We ran SevenNet-0 (machine-learned potential) on Hg2 Mg1 Se1 Te2 (Immm) and found that its energy of formation is -0.3 eV per atom.
When Ag1 Li3 Lu4 Se8 (P-3m1) is calculated with PET-OMAD-S (machine-learned potential), the energy of formation is -1.4 eV per atom.